AM05 run on NbScS4 (space group No. 13) (remark: doubtful: the gap is so narrow that the bands may be inverted) finished: hole mass (harmonic mean over directions) = 0.178 m_e
OFR2 run on MoNb2Ti (space group No. 225) finished: density of states within about 0.2 eV of the Fermi level = 1.486 states/eV per atom, mean Fermi velocity = 4.430 10⁵ m/s